Calculated properties

When ZnCaSrAs$_2$ [Cmc2$_1$, No. 36] is calculated with r²SCAN and r²SCAN+rVV10, the largest Pockels coefficient is 0.64 pm/V, the largest n3r is 16.9 pm/V and the largest n3r over the permittivity along the field is 0.99 pm/V.